DFT results

BaIrAuBi2 (space group P21/m)
functional: r²SCAN+rVV10
reflectance at 450 nm: 45 %
reflectance at 550 nm: 47 %
reflectance at 633 nm: 50 %
reflectance at 650 nm: 51 %

tetragonal RuIrO₄ (space group I4₁md)
functional: r²SCAN
elastic constant C11: 531 GPa
elastic constant C12: 64.2 GPa
elastic constant C13: 197 GPa
elastic constant C33: 607 GPa
elastic constant C44: 119 GPa
elastic constant C66: 31.0 GPa

trigonal CsNBr (space group P-3m1)
functional: r²SCAN+rVV10
cell volume per atom: 39.1 Å^3/atom

tetragonal Sr₂PdAu₄Sn₃ (space group P-4m2)
functional: r²SCAN
unscreened Drude plasma energy: 4.66 eV
minimum Drude plasma frequency over polarization directions: 3.44 eV
lowest bulk plasmon energy: 11.57 eV
localized surface plasmon resonance quality factor −ε1/ε2 at 633 nm: 0.30
solar absorptance of an opaque sample: 38 %
T_vis of a 10 nm film: 28 %

monoclinic C₈H₁₆N₂O₆ (space group P2₁/c)
functional: r²SCAN+rVV10
VB1–VB2 splitting: 0.00 eV

tetragonal TiTa₂Nb (space group P4/mmm)
functional: r²SCAN
unscreened Drude plasma energy: 5.95 eV
minimum Drude plasma frequency over polarization directions: 5.53 eV
lowest bulk plasmon energy: 13.62 eV
localized surface plasmon resonance quality factor −ε1/ε2 at 633 nm: 0.71
solar absorptance of an opaque sample: 32 %
T_vis of a 10 nm film: 41 %

triclinic C₈H₆Br₄ (space group P-1)
functional: r²SCAN+rVV10 shifted to the HSE06 gap
direct-transition absorption onset at α = 1 × 10⁴ cm⁻¹: 4.31 eV
computed onset energy in excess of the band gap Eg: 0.11 eV
direct-transition absorption onset at α = 10 × 10⁴ cm⁻¹: 4.40 eV
coefficient of direct absorption for 589 nm light: 0.00 per μm
η_max of an ideal 0.5 μm thick solar cell (direct transitions only): 0.0 %

Ca2MgSn (space group Fm-3m)
functional: r²SCAN
interband imaginary permittivity ε″ at 0.5 eV: 40
interband imaginary permittivity ε″ at 0.75 eV: 31
interband imaginary permittivity ε″ at 1 eV: 33
interband imaginary permittivity ε″ at 1.25 eV: 33
interband imaginary permittivity ε″ at 1.5 eV: 14
interband imaginary permittivity ε″ at 2 eV: 17